Calculated properties

| formula | system | theory | remark | ground-state spin multiplicity |
|---|---|---|---|---|
| gaseous CoCp(C4H6) | C4H6: butadiene | ωB97M-V//PBE0-D3(BJ) | - | 1 |
| gaseous Rh(O)H2 | name: dihydridooxorhodium | ωB97M-V//ωB97X-D3(BJ) | - | 2 |
| gaseous AlH(NEt2)⁺ | cation of: (diethylamido)hydridoaluminium | ωB97M-V//ωB97X-D3(BJ) | - | 1 |
| gaseous MoHF⁺ | cation of: fluorohydridomolybdenum | ωB97M-V//ωB97X-D3(BJ) | - | 4 |
| gaseous AsHI⁻ | anion of: hydridoiodoarsenic | ωB97M-V//ωB97X-D3(BJ) | - | 1 |
| gaseous IrF3Cl⁻ | anion of: chlorotrifluoroiridium | ωB97M-V//ωB97X-D3(BJ) | - | 3 |
| gaseous NiCl2 | name: nickel dichloride | ωB97M-V//ωB97X-D3(BJ) | - | 3 |
| gaseous GaBrI⁻ | anion of: bromoiodogallium | ωB97M-V//ωB97X-D3(BJ) | - | 1 |
| gaseous Fe(CO)4(NCMe)⁺ | cation of: (acetonitrile)tetracarbonyliron | ωB97M-V//ωB97X-D3(BJ) | - | 2 |
| gaseous IrS3⁻ | anion of: iridium trisulfide | ωB97M-V//ωB97X-D3(BJ) | - | 3 |
| gaseous TiCpF⁻ | anion of: (cyclopentadienyl)fluorotitanium | ωB97M-V//ωB97X-D3(BJ) | a ground state's spin is unsure | 4 |
| gaseous Hf(OiPr)2 | name: diisopropoxohafnium | ωB97M-V//ωB97X-D3(BJ) | - | 1 |